DFT results

We ran B1WC on Br3CdH3S (space group P1) (cell parameters taken from H3CdSI3) and found that its calculated VBM–CBM gap is 3.81 eV.

When β-AlPt is calculated with vdW-DF2, the atomic volume is 15.9 A^3/atom.